Calculated properties

| Formula | Symmetry | Case | Functional | Remark | Ionization potential [eV] | measured |
|---|---|---|---|---|---|---|
| Ba4BiI5 (1 0 0) surface | #71 | 5.2 Å film | PBEsol | - | 3.74 | - |
| PbSn4SeTe4 | I4/mmm | (100) surface, 8.8 Å film | r2SCAN | - | 4.58 | - |
| MgZn5O6 | C2/m | (100) surface, 12.8 Å film | HSE06 | - | 5.85 | - |
| MgHg2Zn2Se5 (1 0 0) surface | #119 | 6.2 Å film | PBEsol+D3(BJ) | - | 5.43 | - |
| WMo4S4Se6 | #8 | 2D sheet, 1 layer | N12 | doubtful | 5.42 | - |
| LuTlPo2 (11-20) surface | #166 | 13.2 Å film | optB88-vdW | - | 4.36 | - |
| Na2ThAg2Se4 | C2/m | (001) surface, 13.9 Å film | HSE06 | - | 4.41 | - |
| CdZn2S3 (10-10) surface | #157 | 5.8 Å film | r²SCAN+D3(BJ)-ATM | - | 6.20 | - |
| InSbSe2 (10-10) surface | #166 | 12.0 Å film | PBEsol | - | 4.56 | - |
| cuprite (cuprous oxide) | - | (3 1 1)-oriented surface, 5.1 Å film | PBEsol | - | 5.28 | Cu2O (Pn-3m): ionisation energy 5.15 eV (photoemission threshold) |
| Ag2CdSiS4 (1 0 0) surface | #121 | 13.8 Å film | LDA | - | 6.14 | - |
| CsHSe (1 0 0) surface | #11 | 9.5 Å film | N12-SX | - | 4.59 | - |
| K2HgCl4 (0 1 0) surface | #12 | 8.3 Å film | TASK | - | 6.76 | - |
| NaNdSe2 (11-20) surface | #166 | 8.4 Å film | PBEsol | - | 4.24 | - |
| MgHg2ZnS4 (11-20) surface | #160 | 6.0 Å film | PBEsol | - | 5.84 | - |
| MgPbF6 (11-20) surface | #148 | 8.0 Å film | HSE12 | - | 11.23 | - |
| MgZnS2 | Pmn21 | (100) surface, 11.7 Å film | r2SCAN | - | 6.48 | - |
| zirconium(IV) nitride (11-20) surface | #166 | 3.4 Å film | r2SCAN | - | 4.30 | - |
| AgCd2GaO4 | I-42m | (100) surface, 12.8 Å film | LDA | - | 6.86 | - |
| CaPb2Br6 | - | neutral Br vacancy (next to 1 Ca and 2 Pb) in a sheet, 27-atom cell | HSE06 | doubtful | 5.23 | - |
| Cu2CdSiS3Se (0 1 0) surface | #8 | 7.7 Å film | r2SCAN | - | 5.84 | - |
| zinc bromide (1 1 0) surface | #122 | 6.1 Å film | SOGGA | - | 6.92 | - |
| SrAuP (1 0 0) surface | #36 | 12.0 Å film | PBEsol | - | 4.22 | - |
| cubic BaF2 | Fm-3m | (110) surface, 4.3 Å film | HISS+SOC | - | 9.09 | - |
| HgZn2S3 | Cmc21 | (110) surface, 7.6 Å film | PBEsol | - | 6.02 | - |
| Al2Si2P3Br3 | #157 | 2D sheet, 3 layers | HSE06+D3 | doubtful | 6.63 | - |
| Sr2CoTcO6 | I4/m | (100) surface, 10.9 Å film | r2SCAN | not the ground state | 4.69 | - |
| CaPtP (1 1 0) surface | #26 | 3.8 Å film | HSE06 | - | 2.78 | - |
| CdSbO2F | #11 | 2D sheet, 1 layer | TASK | - | 6.17 | - |
| K2MgSnTe4 (1 0 0) surface | #121 | 8.6 Å film | PBEsol | - | 5.57 | - |
| BaCaPb | P4/nmm | (101) surface, 4.4 Å film | WC | - | 2.46 | - |
| yttrium tantalate (1 1 0) surface | #109 | 12.2 Å film | rMS-RPBEl | - | 6.82 | - |